Calculated properties

Within r²SCAN+U, Li2MnF4 (space group C2/m) is found to have a magnetic moment of 0.00 μB/atom.
Zr2Mn2BeSn (space group Cmcm) was studied in r²SCAN, where its density equals 6.71 g/cm³, its energy above competing phases equals 113 meV/atom, its cohesive energy equals 4.41 eV/atom and its states at Fermi level equals 0.51 per eV per atom.
tetragonal ScAsO4 (space group I41/a) was studied in r²SCAN, where its density equals 4.93 g/cm³ and its energy above competing phases equals 9 meV/atom.
tetragonal ZnBeS2 (space group I-42d) was studied in PBE, where its calculated band gap equals 3.37 eV.